Crystal & Space group & System & Functional & Result & experiment \\
\hline
Rb$_{2}$LiInCl$_{6}$ & P4/mmm, no. 123 & - & DFT-PBEsol & compression modulus 22 GPa & - \\
Fe$_{2}$S$_{3}$ & R$\bar{3}$c, no. 167 & under uniaxial strain of -3% in the [0001] direction & PET-MAD-S 1.6 (machine-learned potential) & atomic volume 13.3 Å³/atom & - \\
L10 FePd & P4/mmm, no. 123 & FM ordering & WC & magnetic moment 1.62 μ_B/atom & FePd (disordered fcc, Fm-3m): saturation moment per atom = 1.5 μB (298 K, atomically disordered) \\
Ti$_{2}$Te$_{3}$S & - & isolated sheet & DFT-PBEsol & lattice parameter a 3.403 angstrom; lattice parameter b 6.272 angstrom; average nearest-neighbor distance 2.573 angstrom; vertical height h between the lowest and highest atoms 3.800 angstrom; d$_{min}$(S–first shell) 2.372 angstrom; maximum first-shell bond length around sulfur 2.382 angstrom & - \\
Hf$_{2}$ZrMoN$_{4}$ & P3m1, no. 156 & - & rev-vdW-DF2 & mean density of states in a window of roughly ±0.2 eV centred on E$_{F}$ 0.407 states/eV per atom & - \\
Ti$_{6}$AlSiC$_{4}$ & P$\bar{6}$m2, no. 187 & biaxial ε$_{∥}$ = -1.5%, (0001) plane & DFT-PBEsol & mean density of states in a window of roughly ±0.4 eV centred on E$_{F}$ 0.319 states/eV per atom; strain energy 7.455 meV/atom; average in-plane stress (tensile positive) -6.529 GPa & - \\
VWSe$_{4}$ & P$\bar{6}$m2, no. 187 & - & DFT (LDA) & magnetic moment 0.08 μ_B/atom & - \\
Pd$_{3}$Ir & Pm$\bar{3}$m, no. 221 & - & DFT-PBEsol & lowest zone-centre optic mode frequency (negative when imaginary) 142.6 cm^-1 & - \\
HfZr$_{2}$S$_{6}$ & Immm, no. 71 & - & MACE-MPA-0 (machine-learned potential) & lowest zone-centre optic mode frequency (negative when imaginary) 11.38 cm^-1 & - \\
beta-GaS & P6$_{3}$/mmc, no. 194 & P63/mmc before relaxation & DFT (LDA) & relative energy vs. the P63mc polymorph 0.04 meV/atom & - \\
wurtzite InN & - & biaxial ε$_{∥}$ = +1.2%, (0001) plane & GFN1-xTB (tight binding) & strain energy 2.065 meV/atom; average in-plane stress (tensile positive) 1.551 GPa & - \\
CuPbP$_{2}$ & I$\bar{4}$2d, no. 122 & - & PET-OMat-S (machine-learned potential) & Hill shear modulus 17.53 GPa; Hill-averaged Young's modulus 48.11 GPa; elastic stiffness constant C$_{11}$ 74.30 GPa; elastic stiffness constant C$_{12}$ 54.34 GPa; elastic stiffness constant C$_{13}$ 57.96 GPa; elastic stiffness constant C$_{33}$ 79.11 GPa & - \\